Simulation summary

| Compound | Symmetry | Case | Functional | Result |
|---|---|---|---|---|
| HfVO₄ | I4̄m2 | - | DFT (r2SCAN) | maximum site-projected spin moment 1.075 μB |
| InS (indium(II) sulfide) | - | sheet, bilayer, 180° twist, S on top of S | hybrid DFT (HSE06) | calculated smallest direct gap 2.451 eV |
| Na6ZnAlSn | C2/m | 2 + 2 superlattice | SevenNet-l3i5 (machine-learned potential) | Hill-averaged shear modulus GH 3.53 GPa; E_VRH 9.88 GPa; Voigt-Reuss-Hill Poisson ratio ν_VRH 0.401; longitudinal sound speed in the polycrystalline material 3.065 km s⁻¹; transverse sound velocity vt of the polycrystalline aggregate 1.246 km s⁻¹; Debye characteristic temperature from elastic data 137.8 K |
| MoGeSi | I4mm | - | DFT (LDA) | formation energy -0.39 eV/atom |
| Cd2MgZnO4 | P-4m2 | 1 + 1 superlattice | mBJ | reciprocal of the direction-averaged inverse hole effective mass 1.118 m_e |
| TiSSe | - | sheet, two layers, turned 180°, Se over Se | DFT (r2SCAN) | D(E) averaged from about 0.2 eV below to about 0.2 eV above EF 0.196 states/eV per atom |
| In₄P₂SbAs | Pmm2 | SL with (m, n) = (1, 1) | PET-MAD-S 1.6 (machine-learned potential) | atomic volume 28.5 A^3/atom |
| CoNiSi₄ | P4/mmm | SL with (m, n) = (1, 1) | GFN1-xTB (tight binding) | atomic volume 14.2 A^3/atom |
| Pb₃CdTe₂Se₂ | Cm | SL with (m, n) = (1, 1) | DFT (r2SCAN) | atomic volume 30.4 A^3/atom |
| HfGeSi | F222 | - | PET-OMat-S (machine-learned potential) | atomic volume 17.1 A^3/atom |
| SnHfO4 | Cmmm | - | SevenNet-l3i5 (machine-learned potential) | atomic volume 12.7 A^3/atom |
| PtSe₂ (platinum(IV) selenide) | - | sheet | PBE+D3(BJ) | unit-cell parameter a 3.703 Å; average nearest-neighbor distance 2.517 Å; vertical height h between the lowest and highest atoms 2.656 Å |